Calculated properties

With DFT (PBEsol), we obtain for RuCoAl2 in P4/mmm a DOS near E_F (about ±0.2 eV) of 0.551 states/eV per atom and a mean carrier speed at the Fermi energy of 4.036 10⁵ m/s.